{"compound": "LuMn6Ga2Sn4", "space_group": "P6/mmm", "method": "r2SCAN", "theoretical VBM–CBM gap [eV]": 0.0}